DFT (r2SCAN) gives Sr₂TiSnO₆ (space group Pmm2, no. 25) an E_f of -2.9 eV atom⁻¹.

DFT-PBEsol gives K₂NaLaF₆ (space group I4/m, no. 87) (ε_biax = +1.5% in the (001) plane, all other strains zero) a calculated band gap of 6.1 eV.

r2SCAN+rVV10 gives YAgPb (space group P63/mmc) a density of electronic states g(E) within roughly 0.2 eV on either side of the Fermi level of 0.396 states/eV per atom.

DFT-PBEsol predicts that MgCdZn₅O₇ (space group R3m, no. 160) (under 5 GPa pressure) has an average volume per atom of 12 Å^3/atom.